Calculated properties

Within PBE, Cs3CuF5 (P4/mbm, no. 127) is found to have a net magnetization of 0.11 μB per atom.
LaV4Al8 (I4/mmm, no. 139) was studied in PBE, where its net magnetization equals 0.00 μB per atom.
InCo7O12 (Im-3) was studied in r2SCAN, where its net magnetization equals 0.10 μB per atom.
Within PBE+U, Cr4GeO8 (C2/m, no. 12) is found to have a net magnetization of 0.92 μB per atom.
Within PBE+U, K2CrVF10 (Pmc21, no. 26) is found to have a net magnetization of 0.21 μB per atom.
Within LDA, SrMnCoAs2 (I-4m2) (+1.6% biaxial strain in the (001) plane, other dimensions held) is found to have a net magnetization of 0.18 μB per atom.
cobalt monosilicide (CoSi) (Pmmn, no. 59) was studied in PBEsol, where its net magnetization equals 0.20 μB per atom.
Within r2SCAN, BaLuV2O6 (Cmmm, no. 65) is found to have a net magnetization of 0.00 μB per atom.
MgMnSe2 (P-4m2, no. 115) was studied in TPSS, where its net magnetization equals 0.00 μB per atom.
In the lab, Co (hcp, P63/mmc) shows a saturation moment per atom of 1.7 μB. cobalt (Co) (Fd-3m, no. 227) was studied in PW91, where its net magnetization equals 1.72 μB per atom.
Zr2CrN (P63/mmc, no. 194) was studied in r2SCAN, where its net magnetization equals 0.55 μB per atom.
FeCoB2 (I-4m2, no. 119) ((001) in-plane biaxial strain of -2.25%) was studied in PBE, where its net magnetization equals 0.39 μB per atom.